Compound, Space group, System, Functional, Remark, Result
Ga₆ScY₂, "P6/mmm, No. 191", "(101̄0) slab, 12.7 Å film", GGA-PBEsol, -, density of states within about 0.2 eV of the Fermi level 0.528 states/eV per atom
B2 AlNi, -, -, HISS, -, density of states within about 0.4 eV of the Fermi level 0.267 states/eV per atom
Hf4SnGe, P4/mcc, "neutral H interstitial, 24-atom cell, from the pure elements", r²SCAN, -, formation energy -0.96 eV
2H-AlAgO₂, -, "(101̄0) slab, 5.0 Å film", SG4, -, electron affinity 3.74 eV
Mo₂WNbC₂, "P2₁, No. 4", "(001) slab, 6.1 Å film", SevenNet-l3i5 (machine-learned potential), -, surface energy 2.86 J/m²
ScMgS₂, "R3̄m, No. 166", "(112̄0) slab, 10.8 Å film", HSE, doubtful: it includes the strain energy of another functional's geometry, surface energy 1.01 J/m²
CuZr₄C₂N, "R3̄m, No. 166", -, r²SCAN+SOC, -, density of states within about 0.4 eV of the Fermi level 0.462 states/eV per atom
IrPd3Ge2Si2, Pm, -, r²SCAN, -, lattice constant a 5.615 Å; lattice constant b 3.510 Å; lattice constant c 6.207 Å; β of the conventional cell 90.43 °
GeCr₂VSe₆, "R3, No. 146", "neutral H interstitial (Hᵢ), 40-atom cell", r²SCAN, doubtful: the result may have an error that comes from the set-up or the analysis, largest spin moment on one atom 3.053 μB
B1 PuTe, -, "(110) slab, 8.7 Å film", HSEsol, doubtful: this k-mesh is coarse for a metal, work function 3.31 eV
ZnMgLi₂N₂, "R3m, No. 160", "neutral Mg-site vacancy (VMg), 24-atom cell", r²SCAN, -, mean outward shift of the defect site's first shell of neighbours 0.120 Å; largest shift of a host atom 0.451 Å
Ni₂Pt₂Fe₃Mn₃, "P4mm, No. 99", -, GGA-PBEsol, -, lattice constant a 2.717 Å; lattice constant c 16.57 Å
GaCu₂PtSc₄, "R3̄m, No. 166", "(101̄0) slab, 5.3 Å film", PET-OMAD-S (machine-learned potential), -, surface energy 1.50 J/m²
VAlO₄, "C2/m, No. 12", "(001) slab, 12.1 Å film", BEEF-vdW, -, calculated band gap 2.11 eV
SnCu₂LaSb, "P4/nmm, No. 129", "(110) slab, 8.8 Å film", r²SCAN, "doubtful: the cells may differ in a second way, such as a distortion that only some of them made, so their differences needn't come from the stated change", work function 3.85 eV
AlGa₃P₃Sb, "P3m1, No. 156", -, HISS, -, calculated widest gap near the Fermi level 0.455 eV; calculated gap between filled and empty levels 0.455 eV
SnZrSe₄, "C2/m, No. 12", -, MACE-MPA-0 (machine-learned potential), doubtful: it includes the strain energy of another functional's geometry, formation energy -0.79 eV per atom
AlFeGe, "I4mm, No. 107", "substitutional As on the Ge site (AsGe), 1 in 9", GGA-PBEsol, -, density of states within about 0.4 eV of the Fermi level 0.374 states/eV per atom; spin polarisation near the Fermi level 9.14 %; net spin moment of the cell 9.739 μB; largest spin moment on one atom 1.232 μB
Sn₄Cu₃Ag₉, "Pm, No. 6", "substitutional Sb on the Sn site (SbSn) (site 4 of 4), 1 in 8", SCAN+rVV10, doubtful: it includes the strain energy of another functional's geometry, substitution energy 0.08 eV
Sr2AgBi, Fm-3m, "(110) surface, 14.0 Å film", HSE, -, work function 2.96 eV
NbLaSi₃, "P6₃/mmc, No. 194", "(112̄0) slab, 12.4 Å film", HSE, -, work function 4.33 eV
ZnTl₂I₄, "P2₁, No. 4", "neutral Tl-site vacancy (VTl) (site 1 of 2), 28-atom cell, from the pure elements", r²SCAN, -, formation energy 2.42 eV
A15 PtNb₃, -, "substitutional Ni on the Pt site (NiPt), 12.5% Ni", PBEsol+DMFT, -, largest lasting moment of a d shell in the paramagnet 0.161 μB; largest instantaneous moment of a d shell 1.740 μB
Pb₂CdZnCu₄Te₈, "Amm2, No. 38", -, GGA-PBEsol, -, volume 29.6 Å³ per atom